{"formula": "Al1 In2 N1 P2", "sg": "Imm2", "case": "(010) slab, t_film = 9.8 Å", "xc": "DFT-PBEsol", "ionization potential [eV]": 4.54}
{"formula": "titanium aluminide", "sg": "I4_1/amd", "case": "neutral Ti vacancy, Ti-rich limit, 36-atom supercell", "xc": "DFT (r2SCAN)", "formation enthalpy [eV]": 3.10}
{"formula": "Ta3Si5C8", "sg": "Pm", "case": "Ga substituting for Si (site 4 of 5), 1 in 10", "xc": "hybrid DFT (HSE06)", "ΔE_sub [eV]": 0.35}
{"formula": "Mo8 Ti1", "sg": "C2/m", "case": "(100) slab, t_film = 12.0 Å", "xc": "r2SCAN+SOC", "workfunction [eV]": 3.95}
{"formula": "Co2 Fe3 Ni1", "sg": "P4mm", "case": "(110) slab, t_film = 5.2 Å", "xc": "hybrid DFT (HSE06)", "workfunction [eV]": 4.28}
{"formula": "Pt1 Se6 Sn2", "sg": "C2/m", "case": "two-dimensional (2D) nanosheet, layer count 1", "xc": "DFT (LDA)", "ionization potential [eV]": 5.77}
{"formula": "TaNb2Mo3", "sg": "Pmma", "case": "neutral Ta-on-Mo antisite (site 2 of 3), 24-atom cell", "xc": "HSEsol", "N(E) within ~0.4 eV of EF [states/eV per atom]": 0.684}
{"formula": "platinum silicide", "case": "thin (110)-oriented layer, film thickness ~8 Å", "xc": "hybrid DFT (HSE06)", "workfunction [eV]": 4.87}